crystal & symmetry & system & functional & result \\
\hline
Sc2S3 & Fddd & at 1 GPa & r2SCAN+D3(BJ) & harmonic mean of the directional hole effective masses 0.457 m_0 \\
CdZn$_{2}$O$_{3}$ (cadmium zinc oxide) & I$\bar{4}$m2, No. 119 & - & HSE06@PBE & computed VBM–CBM gap 1.72 eV \\
lithium uranate & I4/mmm, No. 139 & - & r2SCAN meta-GGA & harmonic mean of the directional hole effective masses 3.326 m_0 \\
CeMnCuGe$_{2}$ (cerium manganese copper germanide) & I$\bar{4}$m2, No. 119 & - & MACE-MPA-0 (machine-learned potential) & volume 18.1 Å3/atom \\
B$_{2}$O$_{9}$S$_{2}$ & C2, No. 5 & at 1.5 GPa & DD-RSH-CAM & computed smallest valence-to-conduction band gap at the same k-point 12.67 eV \\
Sr$_{6}$In$_{2}$O (strontium indium oxide) & Fm$\bar{3}$m, No. 225 & -0.5% strain applied along the [111] axis & MS-B86bl & computed VBM–CBM gap 0.00 eV \\
CuAlF6 & P3 & - & r2SCAN meta-GGA & ΔH$_{f}$ -2.70 eV atom⁻¹ \\
Cd4Se3Te & P4/mmm & - & rev-vdW-DF2 & DOS within ~0.2 eV of E$_{F}$ 0.304 states/eV per atom \\